We ran r²SCAN on the Pd₂BaSi₂(111) surface (Cmcm) (Si termination above Pd) and found that its surface energy σ is 1.13 J/m^2.
We ran r²SCAN on the B-Ta₂O₅(100) surface (C2/c) (O termination above Ta) and found that its surface energy σ is 1.02 J/m^2.
When the RhMg₂Ca(100) surface (Pnma) (2 Mg termination above Rh) is calculated with r²SCAN, the surface energy σ is 1.05 J/m^2.
We ran r²SCAN on the (010) surface of YB3O6 (Ibam) (ending in B over O) and found that its surface energy σ is 0.63 J/m^2.
When the V₄MnSe₈(100) surface (F4̄3m) (2 Se termination above 2 Se and 2 V) is calculated with r²SCAN, the surface energy σ is 0.31 J/m^2.
We ran r²SCAN on the GaPdU(101̄0) surface (P6̄2m) (half a layer of GaPdU termination above Ga) and found that its surface energy σ is 1.57 J/m^2.
We ran r2SCAN+rVV10 on the CdMgTe₂(010) surface (Cm) (CdMgTe2 termination above CdMgTe2) and found that its surface energy σ is 0.42 J/m^2.
We ran r²SCAN on the Sc₃AuO₆(11̄0) surface (P1̄) (half a layer of O termination above O) and found that its surface energy σ is 1.11 J/m^2.